Computed values

- FeScF6 (R-3): r2SCAN meta-GGA largest spin moment on one atom 4.201 μB
- CaCrOS (Cmc2$_1$): HSE06 hybrid DFT (remark: doubtful) largest spin moment on one atom 3.018 μB
- CuSiO$_3$ (Pmma), -0.5% equibiaxial strain in (001): HSE06+D3(BJ) (remark: not the ground state) largest spin moment on one atom 0.777 μB, energy relative to the unstrained cell 0.344 meV/atom, mean in-plane stress, positive in tension -0.979 GPa
- CaMnCr$_4$Se$_8$ (F-43m): r2SCAN meta-GGA largest spin moment on one atom 4.441 μB
- Ba$_2$ScFeO$_6$ (Fm-3m): r2SCAN meta-GGA (remark: not the ground state) largest spin moment on one atom 2.443 μB
- Cs2KCuF6 (Fm-3m), -0.8% biaxial strain in the (111) plane: GGA-PBEsol largest spin moment on one atom 1.121 μB, energy relative to the unstrained cell 0.419 meV/atom, mean in-plane stress, positive in tension -0.473 GPa
- Ni2GeO4 (Fd-3m): MS-B86bl largest spin moment on one atom 1.655 μB; vs expt.: ordered moment = 2.2 μB (spinel, for Ni, neutron diffraction)
- CuC$_4$N$_2$H$_4$Cl$_2$ (C2/m), under 1.5 GPa pressure: r2SCANh largest spin moment on one atom 0.659 μB